{"compound": "Ir2PtNiSi4", "space_group": "Pm, No. 6", "system": "-1% (100) biaxial strain", "method": "PBEsol", "V/N [Å^3/atom]": 14}
{"compound": "Ti2TaMoSi4", "space_group": "Pmm2, No. 25", "system": "+1.5% (001) biaxial strain", "method": "PBEsol", "N(E) within ~0.2 eV of EF [states/eV per atom]": 0.493, "total energy per atom referenced to zero strain [meV atom⁻¹]": 6.294, "average of the two in-plane principal stresses (tension taken as positive) [GPa]": 3.847}
{"compound": "SnSiGeO6", "space_group": "P1", "system": "+1.6% biaxial strain in the (010) plane", "method": "PBEsol", "electron effective mass [m0]": 0.47}
{"compound": "LaPbAlTiO6", "space_group": "F-43m", "system": "+1% uniaxial strain along [001]", "method": "PBEsol", "V/N [Å^3/atom]": 11}